Calculated properties

crystal, space group, functional, atomic volume [Å3/atom]
SnGeSSe, P2/m, DFT-PBEsol, 22.5
CdHg3ZnTe5, R3m, MACE-MPA-0+D3(BJ) (machine-learned potential), 33.9